DFT results

Crystal; System; Method; Remark; Result
amorphous SiO2 surface model (OH coverage = 4.1 nm⁻²); "band of the Si-O stretch of OH bonded to Si (mixed with the motion of the slab's own bonds; symmetric Si-O stretch of OH bonded to Si; the lower in wavenumber of 2 such; one mode per cell) at the reacting site after the step O-H* + SiMe3Cl → O-SiMe3* + HCl, cell area 1.5 nm²"; DFT (PBEsol); "such values missed their lab check in r2SCAN+rVV10; one small patch, and a learned potential made the glass; the product may have lower forms"; harm. freq. 930 cm-1
H-covered Si(001)-2×1; "band of the rock of SiH2 bonded to two Si (the higher in wavenumber of 2 such; one mode per cell) at the reacting site before the step H* + H* → H2(g) (with both atoms from the first of two neighbouring top atoms that aren't dimerised (SiH-H and SiH-H); each site atom also has an outer H), 2.4 nm² cell"; r2SCAN+rVV10; less sure, as it couples to atoms that were held; "harm. freq. 428 cm-1; harmonic frequency ω of the deuterated analog (D for H) 321 cm-1"